Calculated properties

polar Pca2₁ HfO2 containing Gd on 12.5% of cation sites together with compensating O-site vacancies on 3.12% of O sites, (111) layer strained biaxially by 0%, random alloy modelled by a single Hf28Gd4O62 SQS, no domain walls, long axis as 1 and polarization direction as 3, fluorite taken as the nonpolar reference by DFT-LDA (remark: not checked against measurements) => effective piezoelectric coefficient d33,f of a clamped film along the film normal 0.26 pm/V
polar orthorhombic (Pca21) ZrO2 with Sn on 6.25% of the cation sites, (001) layer strained biaxially by +2%, random alloy modelled by a single Zr30Sn2O64 SQS, no domain walls, long axis as 1 and polarization direction as 3, fluorite taken as the nonpolar reference by r2SCAN+rVV10 (remark: not checked against measurements) => effective piezoelectric coefficient d33,f of a clamped film along the film normal -7.16 pm/V
polar orthorhombic (Pca21) Hf0.5Zr0.5O2 with Y on 9.38% of the cation sites and V on 9.38% of the cation sites, stress-free, one quasi-random Hf13Zr13Y3V3O64 cell, single domain, axis 1 the long one and 3 along the polarization as counted from fluorite by DFT-LDA (remark: not checked against measurements; functionals disagree widely) => d33,f of a substrate-clamped film along the c axis -4.36 pm/V
polar Pca2₁ ZrO2 containing Sc on 12.5% of cation sites together with compensating O-site vacancies on 3.12% of O sites, (001) layer strained biaxially by 0%, random alloy modelled by a single Zr28Sc4O62 SQS, no domain walls, long axis as 1 and polarization direction as 3, fluorite taken as the nonpolar reference by r2SCAN meta-GGA (remark: not checked against measurements; functionals disagree widely) => effective piezoelectric coefficient d33,f of a clamped film along the film normal -1.30 pm/V
polar orthorhombic (Pca21) ZrO2 with Ba on 3.12% of the cation sites and W on 3.12% of the cation sites, stress-free, one quasi-random Zr30BaWO64 cell, single domain, axis 1 the long one and 3 along the polarization as counted from fluorite by DFT (PBEsol) (remark: not checked against measurements) => d33,f of a substrate-clamped film along the c axis -5.79 pm/V
chromium-doped wurtzite GaN (25% of cation sites), unstressed single-domain crystal, disorder represented by a single Ga36Cr12N48 quasirandom cell by HSE06 hybrid DFT (remark: the same calculation in r2SCAN+rVV10 missed its lab check; an electronic state is unsure) => d33,f of a substrate-clamped film along the c axis 3.85 pm/V